tin bismuth antimonide (Sn5BiSb4) (I4/mmm) was studied in DFT-PBEsol, where its bulk modulus B equals 58 GPa.
tantalum gold carbide (Ta4AuC3) (P63/mmc) was studied in PET-OMAD-S (machine-learned potential), where its bulk modulus B equals 248 GPa.
the Ru-Co-Ni-Al compound Ru2CoNiAl4 (I4/mmm) was studied in SevenNet-l3i5 (machine-learned potential), where its bulk modulus B equals 190 GPa.
Within MACE-MPA-0+D3(BJ) (machine-learned potential), KLiCu2Cl4 (I222) is found to have a bulk modulus B of 16 GPa.
PdCuIn4 (P4/mmm) was studied in DFT-HSE06, where its bulk modulus B equals 72 GPa.
Within DFT-PBEsol, ZrAsS (Immm) is found to have a bulk modulus B of 111 GPa.
Hg2Mo2Ni3Ir (I4mm) was studied in PET-OMat-S (machine-learned potential), where its bulk modulus B equals 165 GPa.
Within SevenNet-0 (machine-learned potential), the Pd-Pt-In compound Pd2Pt6In (Imm2) is found to have a bulk modulus B of 210 GPa.